Ba2Cu2O5 [Pna21] | Boltzmann equation in r2SCAN+U | relative contribution of phonon coherences to the lattice thermal conductivity at 300 K (BTE, r2SCAN+U) 12.72 % | ratio of maximum to minimum directional lattice thermal conductivity at 300 K from the Boltzmann transport equation with r2SCAN+U 1.23 | lowest directional κ<sub>L</sub> at 300 K (r2SCAN+U, phonon BTE) 2.10 W/m·K | average phonon linewidth-to-frequency ratio at 300 K from the Boltzmann transport equation with r2SCAN+U 2.20 % | mean phonon thermal conductivity κ<sub>ph</sub> at 300 K calculated using r2SCAN with a Hubbard U correction 2.32 W/m·K
9R-BaMnO<sub>3</sub> | Boltzmann equation in r2SCAN+U | relative contribution of phonon coherences to the lattice thermal conductivity at 300 K (BTE, r2SCAN+U) 4.96 % | average phonon linewidth-to-frequency ratio at 300 K from the Boltzmann transport equation with r2SCAN+U 1.43 %
beta-CuB4O7 | Boltzmann equation in r2SCAN+U | relative contribution of phonon coherences to the lattice thermal conductivity at 300 K (BTE, r2SCAN+U) 1.87 % | r2SCAN+U average phonon linewidth-to-frequency ratio at 300 K 0.6 %
LaMoO3 [Pnma] | Boltzmann equation in r2SCAN+U | relative contribution of phonon coherences to the lattice thermal conductivity at 300 K (BTE, r2SCAN+U) 7.15 % | average phonon linewidth-to-frequency ratio at 300 K from the Boltzmann transport equation with r2SCAN+U 2.20 %
delafossite CuFeO2 [R-3m] | Boltzmann equation in r2SCAN+U | relative contribution of phonon coherences to the lattice thermal conductivity at 300 K (BTE, r2SCAN+U) 1.00 % | average phonon linewidth-to-frequency ratio at 300 K from the Boltzmann transport equation with r2SCAN+U 1.90 %
triclinic Y<sub>2</sub>CuGe<sub>4</sub>O<sub>12</sub> [P-1] | Boltzmann equation in r2SCAN+U | relative contribution of phonon coherences to the lattice thermal conductivity at 300 K (BTE, r2SCAN+U) 11.94 % | r2SCAN+U average phonon linewidth-to-frequency ratio at 300 K 2.2 %
double perovskite Ba<sub>2</sub>NiWO<sub>6</sub> | Boltzmann equation in r2SCAN+U | relative contribution of phonon coherences to the lattice thermal conductivity at 300 K (BTE, r2SCAN+U) 4.57 % | average phonon linewidth-to-frequency ratio at 300 K from the Boltzmann transport equation with r2SCAN+U 1.36 %
Cu2MoO5 [C2/m] | Boltzmann equation in r2SCAN+U | relative contribution of phonon coherences to the lattice thermal conductivity at 300 K (BTE, r2SCAN+U) 23.00 % | r2SCAN+U average phonon linewidth-to-frequency ratio at 300 K 5.1 %